Computed values

## LuScSi₂O₇ [C2], neutral interstitial hydrogen, supercell size: 33 atoms
PBEsol results
maximum atomic displacement in the host lattice: 0.628 Å